First-principles data

* L11 NiCu: PET-OMat-S (machine-learned potential) heat of formation 0.01 eV atom⁻¹
* mercury(II) sulfate (F-43m, no. 216): PBE heat of formation -0.83 eV atom⁻¹; vs expt.: HgSO4 (Pmn21): formation enthalpy -704.17 kJ/mol, or -1.2164 eV/atom (298 K)
* MgZn3O4 (P3m1, no. 156): PBE (remark: doubtful: it includes the strain energy of another functional's geometry) heat of formation -1.88 eV atom⁻¹
* AlCd2InO5 (P63/mmc): PBEsol heat of formation -1.50 eV atom⁻¹
* CaMgTe4 (P21/c): PBE heat of formation -0.79 eV atom⁻¹
* Zn3CTe (Pmmm, no. 47): PBE (remark: doubtful: it includes the strain energy of another functional's geometry) heat of formation 0.37 eV atom⁻¹
* GaAlAsSb (R3m, no. 160): PET-MAD-S 1.6 (machine-learned potential) heat of formation -0.38 eV atom⁻¹
* Ba2AlTaO6 (P4/mmm): PBE heat of formation -2.94 eV atom⁻¹
* YNi4Si2 (P42/mnm, no. 136): PBE heat of formation -0.67 eV atom⁻¹
* KP2BiSe6 (P21): PBE+D3(BJ) (remark: doubtful: it includes the strain energy of another functional's geometry) heat of formation -0.39 eV atom⁻¹
* antiperovskite Ti3InC (Pm-3m): PBEsol heat of formation -0.63 eV atom⁻¹
* MnCoPt6 (P4mm, no. 99): PET-OMat-S (machine-learned potential) heat of formation -0.21 eV atom⁻¹
* CdZn3S2Se2 (R3m): r2SCAN heat of formation -0.87 eV atom⁻¹
* Li2Cu2MoS4 (I-42m, no. 121): PET-OMat-S (machine-learned potential) heat of formation -0.55 eV atom⁻¹
* AuCo2Sn (P-6m2, no. 187), ferromagnetic: LAK (remark: doubtful: it includes the strain energy of another functional's geometry) heat of formation 0.45 eV atom⁻¹
* ZnGeO2 (Cmc21, no. 36): SCAN (remark: doubtful: it includes the strain energy of another functional's geometry) heat of formation -1.31 eV atom⁻¹
* Ru2PtCoAl2 (P4mm): PBE heat of formation -0.39 eV atom⁻¹
* HfSi3C2Ge2 (P3m1, no. 156): r2SCAN (remark: doubtful: it includes the strain energy of another functional's geometry) heat of formation 0.09 eV atom⁻¹
* Ga2AlN3 (P63mc): PW91 (remark: doubtful: it includes the strain energy of another functional's geometry) heat of formation -0.82 eV atom⁻¹
* CdSnO2 (P4/nmm): MACE-MPA-0+D3(BJ) (machine-learned potential) heat of formation -1.19 eV atom⁻¹
* TiMoN2 (P63/mmc, no. 194): PET-OMAD-S (machine-learned potential) heat of formation -1.16 eV atom⁻¹
* sodium tellurate(IV) (Pma2, no. 28): PBE (remark: doubtful: it includes the strain energy of another functional's geometry) heat of formation -1.35 eV atom⁻¹; vs expt.: Na2TeO3 (P21/c): formation enthalpy -1003 kJ/mol
* MgNb2Se6 (P42/mnm, no. 136): RPBE (remark: doubtful: it includes the strain energy of another functional's geometry) heat of formation -0.58 eV atom⁻¹
* Cu2FeF4 (P4122, no. 91): PBE+U heat of formation -1.74 eV atom⁻¹